Calculated properties

1. alpha-Al2O3 [R-3c], interstitial Si, charge +4, no free-carrier scattering, averaged over directions: PBEsol (partly with r2SCAN force constants) + T-matrix and Boltzmann transport (remark: the same calculation in r2SCAN missed its lab check on dopants that give free carriers; the defect's scattering is probably a little low) threshold defect concentration (10% decrease in lattice thermal conductivity κ_lat, 300 K) 2.3e+19 cm⁻³, threshold defect concentration (50% decrease in lattice thermal conductivity κ_lat, 300 K) 3.8e+20 cm⁻³
2. gas-phase reaction ZnCl(acac) → ZnCl + acac, acac: acetylacetonato: PBE0-D3(BJ) Zn-O bond length to the leaving ligand in the reactant 1.911 Å, total WMBO to the leaving ligand 0.45, net charge on the dissociating ligand in the undissociated reactant from Bader analysis -0.65 e, electronic dissociation energy with fragments kept at their geometries in the reactant 463 kJ/mol
3. Si3N4 [P63/m], β-Si3N4-type structure, in uniaxial strain normal to (10-10), lateral lattice held: DFT-r2SCAN min. phonon freq. (18% tensile strain, small-supercell q-points, excl. Γ acoustic modes, imaginary if < 0) 5.05 THz
4. ferroelectric t-BaTiO₃(001) (P4mm) between (001)-oriented platinum plates with no voltage across them, 17 cation planes thick, ending in TiO2, fcc Pt strained to fit the film, abrupt single-domain model, planes counted from the interface that the polarization points away from: r2SCAN+rVV10 (remark: not checked against measurements) out-of-plane polar cation–anion displacement in cation layer 7 0.11 Å, out-of-plane polar cation–anion displacement in cation layer 8 0.09 Å, out-of-plane polar cation–anion displacement in cation layer 9 0.11 Å, out-of-plane polar cation–anion displacement in cation layer 10 0.09 Å, out-of-plane polar cation–anion displacement in cation layer 11 0.11 Å, out-of-plane polar cation–anion displacement in cation layer 12 0.08 Å
5. bare W(110) versus amorphous SiO2 with 4.1 OH per nm², initial uptake of tricarbonyl(trimethylenemethane)ruthenium after the inhibitor aniline (100 Pa; a layer with a one-molecule gap in each cell wherever it stays), precursor at 10 Pa: transition-state theory on r2SCAN+rVV10 (no better than guessing on published processes) (remark: this method missed its lab check on sticking probabilities; first steps on ideal surfaces, not a film's selectivity; one patch of a glass that a learned potential made; the limits are for a further step that takes 1 s or no time; the reference surface relaxed to a lower form; the slab has a lower form; this approach missed its lab check on selectivity; uptake on W(110) may be too high) lower limit of log_10[R_uptake(W(110))/R_uptake(SiO₂)] at 250 °C 7.3, lower limit of log_10[R_uptake(W(110))/R_uptake(SiO₂)] at 350 °C 7.0, upper bound on log10 of the uptake-rate ratio, W(110) to SiO₂, at 250 °C 8.8, upper bound on log10 of the uptake-rate ratio, W(110) to SiO₂, at 350 °C 10.3
6. metathesis reaction NbF₅ + AlCl₃ → NbClF₄ + AlCl₂F in the gas phase: ωB97X-D3(BJ) newly formed Nb–Cl bond distance in product 1 2.25 Å, Mayer bond index for the Nb-Cl bond formed in the first product 1.12, Hirshfeld atomic charge of niobium in product 1 1.06 e, new Al–F bond length in the second product 1.64 Å, MBO(Al–F) for the new bond in the second product 1.15, Hirshfeld charge on Al in the second product 0.64 e
7. a free-standing (001) film of 8 cation layers cut from antipolar orthorhombic (Pbca) ZrO2, indexed on a 10.1 × 5.3 × 5.1 Å cell, bare: LDA on r2SCAN+rVV10 geometries (remark: not checked against measurements) γ_surf (mean of both faces) 1.9 J m⁻², excess energy over the monoclinic bulk crystal (space group P21/c) 425.5 meV per cation, bulk energy difference ΔE, parent phase minus monoclinic (P21/c) phase 26.4 meV per cation, magnitude of the vacuum-level step across the film 0.00 eV
8. gaseous BiPh2, name: diphenylbismuth: ωB97M-V//ωB97X-D3(BJ) (remark: not checked against measurements) vertical IE 6.82 eV, adiabatic ionization energy 6.75 eV, EA (vertical) 1.37 eV, adiabatic electron affinity EA_ad 1.47 eV, vertical photodetachment energy of the anion 1.47 eV
9. Ti(cyclo[CCHCHCHCHCH])(C₆H₆)* dissociation on Al-terminated Al₃Ti(110) (forming Ti(C₆H₆)* + cyclo[CCHCHCHCHCH]*): harmonic transition-state theory on rev-vdW-DF2 (remark: this method missed its lab check on barriers) log10(k_f/s⁻¹) at 200 °C 11.5, log10(k_f/s⁻¹) at 300 °C 11.7, log10(k_f/s⁻¹) at 400 °C 11.9, log10 k_b (s⁻¹ per site, unit coverages) at 300 °C 8.3
10. gas-phase dissociative ionization e⁻ + MgMe2 → MgMe + CH3⁺ + 2 e⁻: ωB97M-V//ωB97X-D3(BJ) (remark: not checked against measurements) thermochemical onset at 0 K 12.54 eV
11. a-SiO₂, one H2 molecule, closest guest–host pair H···O at 2.42 Å, in one cell's bottleneck, bounded by a ring of 6 Si plus 6 O and centred 2.3 Å from the nearest atom of the glass without the guest: r2SCAN on r2SCAN+rVV10 geometries (remark: not checked against measurements; a learned potential made the glass) permeation activation energy E_P (maximum along the most favorable pathway through the glass, measured from the free gas) 0.34 eV, diffusion activation energy E_D (maximum along the most favourable pathway through the glass, measured from the most stable site) 0.38 eV
12. polar orthorhombic Hf₀.₅Zr₀.₅O₂ with Ce substituting for 6.25% of the cations, σ = 0, single SQS configuration, Hf₁₅Zr₁₅Ce₂O₆₄: DFT (LDA) tr(ε^S)/3 (static, relative) 24.0, clamped static relative permittivity along a (long axis) 21.1, static dielectric constant along b at fixed strain 26.1, static dielectric constant parallel to the polarization axis c at constant strain 24.9
13. tetragonal (P42/nmc) ZrO2 with Al on 3.12% of the cation sites, Gd on 3.12% of the cation sites and compensating vacancies on 1.56% of the O sites, stress-free, one quasi-random Zr30AlGdO63 cell: DFT-HSE06 (remark: not checked against measurements) direction-averaged optical permittivity 4.64
14. CH3NH adsorbed on Ir(111): RPBE//rev-vdW-DF2 (remark: the same calculation in rev-vdW-DF2 missed its lab check) E_f [CH₄(g)/NH₃(g)/H₂(g) reference] 1.22 eV
15. amorphous In-Ga-O with In:Ga = 1:5, O atom (bonded to 3 Ga at 1.80 to 1.95 Å), non-defective cell, melt-quench realization 2: r2SCAN with semicore states (remark: such values missed their lab check; a learned potential made the glass) electric quadrupole coupling constant C_Q of the O-17 nucleus 4.81 MHz
16. amorphous hydrogenated silicon carbonitride (a-SiCN:H) containing 39 at.% hydrogen (Si₃₆N₂₂C₂₈H₅₄ model), reaction Si-N + HCl → Si-Cl + H-N of one molecule with one Si-N bond, one representative scissile bond of 1.77 Å making angles of 118° and 122° at N, first shells: 3 N and 1 C around the attacked Si, 3 Si around the leaving N: r2SCAN on r2SCAN+rVV10 geometries (remark: barely checked against measurements; the glass is a bond-switching model; probably about 0.2 eV too low, to judge by coupled cluster on molecules; the highest of 2 saddles) energy of the transition state with respect to the separated reactants (free molecule and glass) 0.58 eV
17. pair of neutral P and In atoms in vacuum, lowest electronic state found, unrestricted calculation: scalar-relativistic r2SCAN spin-squared expectation value ⟨S²⟩ at 0.25 Å 0.00, spin-squared expectation value ⟨S²⟩ at 0.3 Å 2.01, spin-squared expectation value ⟨S²⟩ at 0.35 Å 2.01, spin-squared expectation value ⟨S²⟩ at 0.4 Å 2.02, spin-squared expectation value ⟨S²⟩ at 0.45 Å 0.00, spin-squared expectation value ⟨S²⟩ at 0.5 Å 0.00
18. 5-layer stack of MoS2 in AbA BcB CbC AcA CaC stacking, bottom-up stacking notation, uppercase anions: rev-vdW-DF2 (remark: not checked against measurements) interlayer gap d between layers 1 and 2 from the bottom, measured between facing atomic planes 3.018 Å, interlayer gap d between layers 2 and 3 from the bottom, measured between facing atomic planes 3.040 Å, interlayer gap d between layers 3 and 4 from the bottom, measured between facing atomic planes 3.017 Å, interlayer gap d between layers 4 and 5 from the bottom, measured between facing atomic planes 3.042 Å
19. gas-phase ion-pair formation e⁻ + AlCl2(OiPr) → AlCl2⁻ + OiPr⁺ (rearranged) + e⁻: r2SCAN-D4//ωB97X-D3(BJ) (remark: not checked against measurements) thermochemical onset at 0 K 8.22 eV
20. low-density a-InGaZnO₄ model with ρ = 4.75 g·cm⁻³, In atom (neighbours O at 2.09, 2.13, 2.20, 2.25, 2.30 and 2.44 Å; nearest metal Zn at 2.88 Å; 3.87 Å from the defect) at an O vacancy (charge +1; the missing O was bonded to 1 In and 3 Zn; nearest metals In at 2.1 Å, Zn at 2.1 Å, Zn at 2.4 Å, Zn at 3.0 Å and Zn at 3.1 Å): HSE06 on r2SCAN geometries (remark: a learned potential made the glass; it may ionize in a larger cell; this form is never the stable one in HSE06) integrated s spin density within the atom's PAW sphere 0.005 electrons, on-site p spin magnetisation within the PAW radius -0.001 electrons, spin-up minus spin-down d occupation in the atom's PAW sphere 0.000 electrons
21. polar o-ZrO₂ with 12.5% of the cations replaced by Yb and 3.12% of the O sites left vacant as compensation, σ = 0, single SQS configuration, Zr₂₈Yb₄O₆₂: DFT-HSE06 (remark: the polar phase is strongly distorted; linear only in small fields) tr(ε^S)/3 (static, relative) 28.6, clamped static relative permittivity along a (long axis) 22.1, static dielectric constant along b at fixed strain 26.8, static dielectric constant parallel to the polarization axis c at constant strain 36.9
22. pseudomorphic 2 ML Ag/Ru(0001): DFT-PBEsol (remark: the added element's arrangement is assumed) WF 4.8 eV
23. solid Ru(C5H4Cl)(C5H5) (C5H4Cl has SMILES Clc1cc[cH-]c1), molecular crystal, space group P21/c, 8 formula units per primitive cell, hypothetical packing copied from the Fe analogue, an ordered model of a disordered crystal: rev-vdW-DF2 ρ 2.004 g/cm³, length of the unique-axis lattice vector 11.043 Å
24. self-trapped holes (a peroxide at charge +2) in amorphous In-Ga-Zn oxide (In:Ga:Zn = 4:1:1), on atoms within a few Å of an O site at the top of the valence band, originally bonded to Zn at 1.98 Å, In at 2.05 Å, In at 2.13 Å, Fermi level at the conduction band minimum, against the perfect film: DFT-r2SCAN (remark: a learned potential made the glass; not checked against measurements, and a related check on crystals missed; one site in one model) E_form, charge state +2 2.21 eV
25. gas-phase dissociation Hf(NMe2)2(OH)2 → Hf(NMe2)2(OH) + OH: r2SCAN-D4//ωB97X-D3(BJ) (remark: not checked against measurements) BDE at 0 K 5.54 eV
26. acetone adsorbed on Mo(110), with half a layer of O in threefold hollows (2×1), molecular adsorption, coverage 0.89 nm⁻²: vdW-DF2 (remark: not checked against measurements) adsorption energy, defined as E(adsorbate/surface) − E(surface) − E(free adsorbate) -0.91 eV
27. interstitial H near the interface of amorphous Al2O3 on amorphous InGaZnO4, 2.1 Å into the amorphous InGaZnO4 from interface 1, bonded to 1 O at charge +1, bonded to 1 Zn at charge -1: DFT-r2SCAN (remark: one site in one model; the same calculation in HSE06 missed its lab check) Hubbard U of the defect level, U_eff, with q = 0 as the middle charge state -4.06 eV
28. 4H-silicon carbide [P6₃mc], Se at the C position (SeC), C_h site, net magnetic moment 0 μB when the charge is +2 and 1 μB when it is +1: DFT-r2SCAN (remark: such barriers missed their lab check, and real ones can be far lower) hole capture barrier E_b (classical, CCD, initial charge state q = +1) 0.78 eV
29. pair of neutral P and W atoms in vacuum, lowest state identified, atoms colliding head-on, vs. initial relative kinetic energy: scalar-relativistic CCSD(T) (remark: not checked against measurements) minimum approach distance at an energy of 1000 eV 0.572 Å
30. H₂O + Si(OH)₃(OAl(OH)₂(H₂O)) → Si(OH)₄ + Al(OH)₃(H₂O) (in water), undissociated solutes at 1 mol L⁻¹ in pure water, no explicit solvent molecules: DLPNO-CCSD(T)/CBS//B3LYP-D4 plus ωB97M-V/SMD solvation (remark: checked against only a few measurements) ΔG at 25 °C 17.4 kJ/mol
31. amorphous phase of In-Ga-Zn-O with 1:1:4 cation stoichiometry, O atom (of a hydroxyl; neighbours Zn at 2.07 Å (which has 4 O), In at 2.22 Å (5 O); H at 0.998 Å; 1.0 Å from the defect) at interstitial H (charge +1; as a hydroxyl; nearest metals Zn at 2.5 Å, In at 2.6 Å, Ga at 2.7 Å, In at 2.8 Å and Zn at 2.9 Å): LAK ΔSCF on r2SCAN geometries (remark: a learned potential made the glass; without the cell's charged background, about 0.2 eV higher per unit of positive charge) oxygen 1s core-level binding energy minus its mean value in the film without defects 0.39 eV
32. diffusion of the Ni self-interstitial along the coincidence interface of NiAl(110) with Ru(0001), 8:15 surface cells in registry, relative rotation 30°, ruthenium strained by -0.2% and -2.2%: RPBE (remark: the same calculation in r2SCAN missed its lab check; an idealized interface; may depend on the cell's width) barrier height for diffusive migration along [11̄0] 1.26 eV